Formula; Symmetry; Case; expt.; Method; Remark; Result
NiAl; #59; -; NiAl (β′, Pm-3m): formation enthalpy = -118 kJ/mol (298 K); PBEsol; -; ΔEf -0.6 eV/atom
CdPb4S3Se2; #139; -; -; PBEsol; -; ΔEf -0.5 eV/atom
MgGeO3; P21/m; +3% uniaxial strain along [010], other dimensions held; -; LMBJ; doubtful; mh* (harmonic average over directions) 4.308 m₀
BiGaWO6; #149; -; -; LDA; -; effective mass of electrons 0.64 m₀
AgRu; #221; -; -; MS2; -; "electronic density of states near the Fermi level (within about 0.2 eV) 1.436 states/eV per atom; avg. Fermi velocity vF 3.734 10⁵ m/s; relative energy vs. the P4/mmm polymorph 256.3 meV per atom"
HfZrCo2Pt2Zn2; P-4m2; on the lattice of HfZrCo2Ni2Zn2; -; HISS; -; "electronic density of states near the Fermi level (within about 0.2 eV) 0.210 states/eV per atom; near-EF spin polarization 96.70 %; maximum site-projected spin moment 1.588 μ_B"
Sn2Ge2Si3; #160; biaxial ε∥ = -0.8%, (0001) plane; -; r²SCAN; -; V/N 24 A^3/atom
ordered Al0.5Ga0.5N; #156; P3m1 ordering, 38% unlike pairs; -; r2SCAN0; doubtful: it includes the strain energy of another functional's geometry; configurational energy relative to the ordered P3m1 structure containing 25% unlike pairs 0.218 meV per atom
SrAu2GeS2Se2; P21212; P21212 order with 54% unlike pairs; -; PBEsol; doubtful: the cells may differ in a second way, such as a distortion that only some of them made, so their differences needn't come from the stated change; calculated band gap 0.8 eV
Nb5Pt; #12; -; -; PBEsol; without LO-TO splitting; top zone-centre optical mode 243 cm-1
Mn2Pt5Co; #156; biaxial ε∥ = +3%, (0001) plane; -; PBEsol; -; V/N 15 A^3/atom
FeBi2; #140; parallel (FM) spin order; -; OFR2; -; net magnetic moment μ 0.8 μB per atom